1. Mo on Hf's site in a stack of monoclinic HfO2(010) between Mo(110) electrodes, interface 1, m-HfO2 side, 10.4 Å from the electrode's surface plane, site bonded to 7 O, 9.4×10¹³ /cm²: DFT (r2SCAN) (remark: one site in one model; another charge is nearly as low) charge state at the electrode's Fermi level -1 e, number of Bader electrons that the electrode gains from the defect -0.23, Bader charge of the Mo atom 1.96 e, length of the Mo atom's shortest bond, to O 2.020 Å
2. interstitial O in a TiN(001)/m-HfO2(010)/TiN(001) stack with an excess of 7.5 O per nm², at a distance of 8.1 Å from the surface atomic plane of the electrode at interface 1, within monoclinic HfO2, areal concentration 9.4×10¹³ cm⁻²: hybrid DFT (HSE06) (remark: one site in one model) charge state at the electrode's Fermi level -2 e, number of Bader electrons that the electrode gains from the defect -0.75, length of the O atom's shortest bond, to Hf 2.050 Å, Bader charge of the O atom -1.34 e